{"compound": "trigonal cesium rubidium palladium silicide (CsRbPdSi2)", "space_group": "P3m1, no. 156", "method": "r2SCAN", "calculated minimum direct band gap [eV]": 0.611}
{"compound": "trigonal indium tin oxide (InSnO3)", "space_group": "P-31m, no. 162", "method": "HSE06", "calculated minimum direct band gap [eV]": 2.440}
{"compound": "MgAl2GeO6", "space_group": "P-3m1", "method": "MS2", "calculated minimum direct band gap [eV]": 0.274}
{"compound": "tetragonal strontium bismuth sulfide (Sr4Bi2S)", "space_group": "I4/mmm, no. 139", "method": "HSE06", "calculated minimum direct band gap [eV]": 0.846, "hole conductivity effective mass (directional harmonic mean) [mₑ]": 0.208}
{"compound": "triclinic Si3H10Cl2N2O4", "space_group": "P-1, no. 2", "method": "DD-RSH-CAM", "calculated minimum direct band gap [eV]": 8.851}
{"compound": "Ba2MgB2O6", "space_group": "R-3m", "method": "HSE06@PBE", "calculated minimum direct band gap [eV]": 6.656}
{"compound": "Sr2LuAsO6", "space_group": "C2/m", "system": "on the lattice of Sr2LuSbO6", "method": "HSE06", "calculated minimum direct band gap [eV]": 4.468}
{"compound": "tetragonal CaP2O4", "space_group": "I4/mmm, no. 139", "method": "PBEsol", "calculated minimum direct band gap [eV]": 0.945}